## O3c vacancy with one Ge neighbor in ZrO₂ under Δμ(O) = −3 eV
VASP (HSE06 single points, Freysoldt) results
optical depth of the first electron: 3.67 eV
binding energy: 0.486 eV

## three-coordinate fluorine with a neighboring aluminum atom in polar-phase HfO₂ at a relative chemical potential Δμ(O) of −3.9 eV
VASP (PBEsol, Makov-Payne) results
optical depth of the first electron: 0.755 eV
binding energy: 0.512 eV